First-principles data

Compound & Symmetry & System & Theory & Remark & Net spin moment of the cell [μB] & Largest spin moment on one atom [μB] \\
\hline
HfVF$_{6}$ & Fm-3m, cubic & Cl substitutional on F, Cl doping level: 4.17% & GGA-PBEsol & - & 12 & 2.303 \\
Hg$_{2}$NiTeO$_{6}$ & R-3, rhombohedral & Al substitutional on Hg, 1 in every 8 substituted & SOGGA & not the ground state; doubtful: the moment doesn't fit the electron count, so bands are partly filled on this k-mesh & 7.459 & 1.503 \\
coesite (SiO2) & C2/c & Be substituting for Si (site 2 of 2), 1 in 8 & r²SCAN & - & 2 & 0.421 \\
Rb2N3I & P4/mbm & Te substituting for I, 1 in 8 & r2SCAN+D3(BJ)-ATM & - & 1 & 0.763 \\
dicalcium nitride hydride (Ca$_{2}$NH) & R-3m, rhombohedral & neutral H vacancy defect, cell size N$_{atoms}$ = 28 & TM & - & 1 & 0.020 \\
Cs$_{4}$HCl$_{2}$Br & P2/m, monoclinic & neutral Cl vacancy defect (site 2 of 2), cell size N$_{atoms}$ = 32 & r²SCAN & - & 1 & 0.018 \\
NaNiAsO$_{4}$ & R-3, rhombohedral & Mo substitutional on As, 1 in every 6 substituted & GGA-PBEsol & - & 11 & 1.492 \\
K$_{2}$H$_{2}$FeOF$_{5}$ & C2/c, monoclinic & Cs substitutional on K, 1 in every 8 substituted & r2SCAN+rVV10 & - & 20 & 4.140 \\